{"compound": "NaAlSe2(100) slab", "space_group": "I4/mcm, #140", "system": "11.3 Å film", "method": "HSE06", "E_surf [J m-2]": 0.1}
{"compound": "SrMgZnGa2", "space_group": "I-4m2", "system": "(100) surface, 6.5 Å film", "method": "vdW-DF3-opt1", "remark": "doubtful: it includes the strain energy of another functional's geometry", "E_surf [J m-2]": 1.0}
{"compound": "AcAt3(0001) slab", "space_group": "P63/m, #176", "system": "9.8 Å film", "method": "r2SCAN+SOC", "remark": "doubtful: it includes the strain energy of another functional's geometry", "E_surf [J m-2]": 0.2}
{"compound": "TiV3(001) slab", "space_group": "Cmcm, #63", "system": "8.4 Å film", "method": "MEAM (force field)", "E_surf [J m-2]": 2.5}
{"compound": "Sc2PAs(11-20) slab", "space_group": "R-3m, #166", "system": "9.4 Å film", "method": "r²SCAN", "E_surf [J m-2]": 1.6}
{"compound": "Ag5Cu4(010) slab", "space_group": "Fmmm, #69", "system": "4.0 Å film", "method": "PET-MAD-S 1.6 (machine-learned potential)", "E_surf [J m-2]": 1.3}
{"compound": "HfNbCS(11-20) slab", "space_group": "P-6m2, #187", "system": "8.3 Å film", "method": "PBEsol", "E_surf [J m-2]": 2.4}
{"compound": "Ba2ThAg2Se5(010) slab", "space_group": "C2/m, #12", "system": "6.5 Å film", "method": "HISS", "remark": "doubtful: it includes the strain energy of another functional's geometry", "E_surf [J m-2]": 0.7}
{"compound": "PtNi3", "space_group": "R-3m", "system": "(11-20) surface, 7.8 Å film", "method": "LDA", "remark": "doubtful: it includes the strain energy of another functional's geometry", "E_surf [J m-2]": 2.9}
{"compound": "Ni3GeSe4(100) slab", "space_group": "I-42m, #121", "system": "10.7 Å film", "method": "r²SCAN", "E_surf [J m-2]": 0.7}
{"compound": "CsKSiH6", "space_group": "F-43m", "system": "(110) surface, 5.7 Å film", "method": "PBEsol", "E_surf [J m-2]": 0.2}
{"compound": "HgIn2PbCl4(010) slab", "space_group": "C2/m, #12", "system": "4.3 Å film", "method": "r²SCAN", "E_surf [J m-2]": 0.1}
{"compound": "Ti2NbCN2(110) slab", "space_group": "I4mm, #107", "system": "10.7 Å film", "method": "HSE12+SOC", "remark": "doubtful: it includes the strain energy of another functional's geometry", "E_surf [J m-2]": 1.5}
{"compound": "Ta4PtNi(101) slab", "space_group": "P4/mcc, #124", "system": "5.9 Å film", "method": "PBEsol", "E_surf [J m-2]": 2.9}
{"compound": "Co3Ge2(10-11) slab", "space_group": "R-3m, #166", "system": "16.6 Å film", "method": "r²SCAN", "remark": "doubtful", "E_surf [J m-2]": 1.4}
{"compound": "YBO2Se(100) slab", "space_group": "Cmc21, #36", "system": "5.6 Å film", "method": "PBEsol", "E_surf [J m-2]": 0.4}
{"compound": "cerium disulfide (CeS2)", "space_group": "P4/nmm, #129", "system": "(100) face, 16.0 Å film", "method": "SevenNet-0 (machine-learned potential)", "E_surf [J m-2]": 0.1}
{"compound": "Au5Ag2Cu(100) slab", "space_group": "I4/mmm, #139", "system": "10.0 Å film", "method": "HISS", "remark": "doubtful: it includes the strain energy of another functional's geometry", "E_surf [J m-2]": 1.0}
{"compound": "LiSnAs(10-11) slab", "space_group": "R-3m, #166", "system": "10.8 Å film", "method": "LDA", "remark": "doubtful: it includes the strain energy of another functional's geometry", "E_surf [J m-2]": 0.5}
{"compound": "ScInMnSe3(110) slab", "space_group": "Cmcm, #63", "system": "11.1 Å film", "method": "r²SCAN", "remark": "not the ground state; doubtful: it includes the strain energy of another functional's geometry", "E_surf [J m-2]": 0.4}
{"compound": "beryllium nitride (Be3N2)", "space_group": "P63/mmc, #194", "system": "(10-10) face, 4.9 Å film", "method": "PBEsol", "E_surf [J m-2]": 1.8}
{"compound": "HfAgCuIn(110) slab", "space_group": "F-43m, #216", "system": "11.5 Å film", "method": "r²SCAN", "E_surf [J m-2]": 1.3}
{"compound": "Ir3Zn2", "space_group": "R-3m", "system": "(10-11) surface, 4.7 Å film", "method": "SOGGA", "remark": "doubtful: it includes the strain energy of another functional's geometry", "E_surf [J m-2]": 2.6}
{"compound": "indium arsenate (InAsO4)", "space_group": "I41/amd, #141", "system": "(110) face, 9.7 Å film", "method": "r2SCAN+rVV10", "remark": "doubtful: it includes the strain energy of another functional's geometry", "E_surf [J m-2]": 1.0}
{"compound": "La3Pt2NiIn3", "space_group": "P-62m", "system": "(10-10) surface, 19.7 Å film", "method": "HISS", "remark": "doubtful: it includes the strain energy of another functional's geometry", "E_surf [J m-2]": 1.2}
{"compound": "InAl3P4", "space_group": "Cm", "system": "(010) surface, 7.9 Å film", "method": "HISS", "remark": "doubtful: it includes the strain energy of another functional's geometry", "E_surf [J m-2]": 0.9}
{"compound": "Rh2CuAl8", "space_group": "C2/m", "system": "(010) surface, 13.6 Å film", "method": "HISS", "remark": "doubtful: it includes the strain energy of another functional's geometry", "E_surf [J m-2]": 1.1}
{"compound": "Nb3Ru4Al", "space_group": "P4/mmm", "system": "(110) surface, 10.8 Å film", "method": "r2SCAN+SOC", "remark": "doubtful: it includes the strain energy of another functional's geometry", "E_surf [J m-2]": 2.2}
{"compound": "germanium disulfide (GeS2)", "space_group": "Fdd2, #43", "system": "(100) face, 6.4 Å film", "method": "HSE06", "E_surf [J m-2]": 0.4}
{"compound": "Mg2Ag3In(10-10) slab", "space_group": "P-3m1, #164", "system": "4.1 Å film", "method": "PET-OMAD-S (machine-learned potential)", "E_surf [J m-2]": 1.0}
{"compound": "In2GaPSb2", "space_group": "I-4m2", "system": "(100) surface, 10.9 Å film", "method": "HSE06", "remark": "doubtful: it includes the strain energy of another functional's geometry", "E_surf [J m-2]": 0.5}
{"compound": "Ta5Ru6Ni(001) slab", "space_group": "Immm, #71", "system": "19.1 Å film", "method": "r²SCAN", "E_surf [J m-2]": 2.7}